Computed values

PBEsol gives Cl_N in an amorphous HfO2/amorphous SiO2 stack between TiN(001) electrodes with 1.7 excess O per nm² (in the electrode's outer plane at interface 1 (with the amorphous HfO2), at a site bonded to 5 Ti, 8.6×10¹³ per cm²) (remark: one site in one model; not checked against measurements) a formation energy with EF at the electrode Fermi level, relative to Cl2 and N2 molecules of 1.63 eV.